Computed values

TASK gives the neutral Cu interstitial (Cu$_\text{i}$) in NiMoF$_6$ [R$\bar{3}$, No. 148] (calculated in a cell of 32 atoms) a net μ$_{spin}$ per cell of 1 Bohr magnetons and a highest spin moment of any atom of 2.208 Bohr magnetons. r2SCAN predicts that HfAuCuZn [F$\bar{4}$3m, No. 216] has a cell length a of 6.343 Å, a theoretical density of 13.13 g/cm³, an average nearest-neighbor distance ⟨d$_{NN}$⟩ of 2.747 Å and a minimum distance between any two atoms of 2.747 Å.